In<sub>4</sub>GaAs<sub>2</sub>Bi<sub>3</sub> (I-4m2) by LDA (remark: doubtful) => density of states N(E) averaged over approximately E<sub>F</sub> ± 0.2 eV 0.138 states/eV per atom
Ta3Mo2 (Fmmm), (010) surface, 4.6 Å film by PBEsol => density of states N(E) averaged over approximately E<sub>F</sub> ± 0.2 eV 1.318 states/eV per atom
D023 ZrAl3 (I4/mmm), (100) surface, 10.0 Å film by PBE => density of states N(E) averaged over approximately E<sub>F</sub> ± 0.2 eV 0.411 states/eV per atom
GaInO<sub>2</sub> (P3m1), freestanding sheet, N = 4 layers by PBE+D3(BJ) => density of states N(E) averaged over approximately E<sub>F</sub> ± 0.2 eV 0.125 states/eV per atom